Simulation summary

r²SCAN on r²SCAN+rVV10 geometries gives a free-standing (001) film of 6 cation layers cut from polar orthorhombic (Pca21) ZrO2 (polar axis c, 1×2 cell, with 2 × (OH⁻ added on the positive face and H⁺ added on the negative face), doped with 1 Be for Zr and 1 O vacancy per 53 Å² cell, dopants in the outermost cation layer at the polarization's negative face) (remark: not checked against measurements) a Be solution energy with wurtzite BeO as the Be source and monoclinic ZrO2 as the sink of 0.125 eV per Be.
r²SCAN on r²SCAN+rVV10 geometries gives an isolated ZnO(0001) slab of 7 cation planes built from the P6_3mc wurtzite phase (2×2 lateral cell, 2 adsorbed OH⁻ on the positive polar face and 2 H⁺ on the negative one, 1 Be on Zn sites per 36 Å² in the first cation layer of the positive face) (remark: not checked against measurements) a solution energy (taking up wurtzite BeO and giving off wurtzite ZnO) of 0.496 eV per Be.